Formula; Space group; Theory; Remark; Enthalpy of mixing ΔH_mix from the R3̄m end members GdLaO₂ and GdLaN₂ [meV per atom]
La₂Gd₂O₃N; Pm; HSE06; doubtful: the cell and its end members may not have kept one structure; -53.36